Computed values

compound  symmetry  case  functional  a [Å]  unit-cell parameter b [Å]  lattice parameter c [Å]  ρ [g/cm^3]  mean nearest-neighbour distance [Å]  shortest Sn–neighbor distance in the first coordination shell [Å]
orthorhombic tungsten tin selenide WSnSe4  Pmn21, no. 31  1 GPa  rev-vdW-DF2  3.565  6.891  11.64  7.180  2.549  2.714